rev-vdW-DF2 gives Zn(C$_{2}$H$_{5}$)$_{2}$* decomposition into Zn(C$_{2}$H$_{5}$)* and C$_{2}$H$_{5}$* on the Ir(111) surface carrying 3.1 acac groups per nm² (1.61 nm² cell, acac: acetylacetonate) (remark: this method missed its lab check on clean surfaces' barriers; the layer has a lower arrangement that the search missed; the layer rearranges into a higher form than its reference, and a lower one may exist; the search may have missed a lower arrangement of the layer; getting through the layer probably has a higher barrier; it binds differently on the clean surface; the clean surface's cell may differ in width) a TS energy shift, covered minus clean surface, gas-referenced of 1.89 eV.

RPBE//rev-vdW-DF2 predicts that the reaction Rh(acac)(cod)* → Rh(CH3C(O)CHC(CH2)O)(cod)* + H* on Rh(111) precovered with 4.5 C2H5 per nm² (1.57 nm² cell, acac: acetylacetonate, cod: 1,5-cyclooctadiene) (remark: it binds differently on the clean surface) has a TS energy shift, covered minus clean surface, gas-referenced of 2.05 eV.

rev-vdW-DF2 predicts that the reaction Ru(MeCp)2* → Ru(MeCp)* + (MeCp)* on Ru(0001) precovered with 10.1 H per nm² (in-plane cell area 1.59 nm²) (remark: this method missed its lab check on clean surfaces' barriers; the search may have missed a lower arrangement of the layer; the clean surface was searched harder than the layer; DFT didn't follow the whole path; the clean surface's value is doubtful) has a TS energy shift, covered minus clean surface, gas-referenced of 0.40 eV.

rev-vdW-DF2 predicts that the reaction Mo(CH$_{2}$CHCHCH$_{2}$)$_{3}$* + O* → Mo(CH$_{2}$CHCHCH$_{2}$)$_{2}$(CH$_{2}$CHCCH$_{2}$)* + OH* on Mo(110) precovered with 9.1 O per nm² (in-plane cell area 1.75 nm²) (remark: this method missed its lab check on clean surfaces' barriers; the clean surface's cell may differ in width) has a TS energy shift, covered minus clean surface, gas-referenced of 3.55 eV.

optB88-vdW//rev-vdW-DF2 predicts that the reaction Co(iPr-dad)2* → Co(CH3CH(CH3)NCHCNCH(CH3)CH3)(iPr-dad)* + H* on Si-terminated CoSi2(111) precovered with 16.1 Si per nm² (1.49 nm² cell, iPr-dad: 1,4-diisopropyl-1,4-diazabutadiene) (remark: the same calculation in rev-vdW-DF2 missed its lab check on clean surfaces' barriers; the barrier may be too high, as the path starts above the reactants' lowest state; it binds differently on the clean surface) has a TS energy shift, covered minus clean surface, gas-referenced of 0.08 eV.

RPBE//rev-vdW-DF2 predicts that the elementary step SiH$_{2}$Cl$_{2}$* → SiH$_{2}$Cl* + Cl* on NiSi(111) (Ni/Si termination, CH$_{2}$CHCH$_{2}$ precoverage 1.7 nm⁻²) (in-plane cell area 1.16 nm²) (remark: the saddle is mainly another motion than the bond's breaking; the clean surface's value is doubtful) has a TS energy shift, covered minus clean surface, gas-referenced of -0.13 eV.

optB88-vdW//rev-vdW-DF2 predicts that Cl elimination from adsorbed Nb(CH$_{3}$)$_{3}$Cl$_{2}$ to adsorbed Nb(CH$_{3}$)$_{3}$Cl on Si-terminated NbSi$_{2}$(10-12) already carrying 7.8 Cl/nm² (in-plane cell area 1.53 nm²) (remark: the same calculation in rev-vdW-DF2 missed its lab check on clean surfaces' barriers; the layer has a lower arrangement that the search missed; the surface itself rearranges; the layer rearranges into a higher form than its reference, and a lower one may exist; it binds differently on the clean surface) has a TS energy shift, covered minus clean surface, gas-referenced of 4.21 eV.

rev-vdW-DF2 predicts that the breakdown of surface-bound AlH(CH$_{3}$)$_{2}$ to adsorbed AlH(CH$_{3}$) and CH$_{3}$ fragments on Al-terminated θ-CuAl$_{2}$(001) precovered with 6.8 × 10¹⁴ I atoms/cm² (in-plane cell area 1.46 nm²) (remark: this method missed its lab check on clean surfaces' barriers; the surface itself rearranges; it binds differently on the clean surface) has a TS energy shift, covered minus clean surface, gas-referenced of 1.21 eV.

rev-vdW-DF2 gives the reaction Ti(N(CH3)2)2Cl2* → Ti(CH3NCH2)(N(CH3)2)Cl2* + H* on Si-terminated C54-TiSi2(111) precovered with 5.1 I per nm² (in-plane cell area 1.36 nm²) (remark: this method missed its lab check on clean surfaces' barriers; it binds differently on the clean surface) a TS energy shift, covered minus clean surface, gas-referenced of 1.12 eV.

r²SCAN+rVV10//rev-vdW-DF2 gives O elimination from adsorbed CO$_{2}$ to adsorbed CO on Si-terminated Mo$_{3}$Si(110) already carrying 17.0 O/nm² (in-plane cell area 1.35 nm²) (remark: the same calculation in rev-vdW-DF2 missed its lab check on clean surfaces' barriers; the layer has a lower arrangement that the search missed; the surface itself rearranges; counts from the reactant's rearranged layer; the top may be too high, as its layer is in a higher form than the reactant's; the search may have missed a lower arrangement of the layer; may include a further rebuilding of the surface; it binds differently on the clean surface) a TS energy shift, covered minus clean surface, gas-referenced of 1.47 eV.

r²SCAN+rVV10//rev-vdW-DF2 gives the reaction Ni(iPr-amd)2* → Ni(CH3CH(CH2)NC(CH3)NCH(CH3)CH3)(iPr-amd)* + H* on Al/Ni-terminated NiAl(110) precovered with 8.5 H per nm² (1.64 nm² cell, iPr-amd: N,N'-diisopropylacetamidinate) (remark: the same calculation in rev-vdW-DF2 missed its lab check on clean surfaces' barriers; the barrier may be too low, as DFT didn't follow the whole path; the clean surface was searched harder than the layer) a TS energy shift, covered minus clean surface, gas-referenced of 1.01 eV.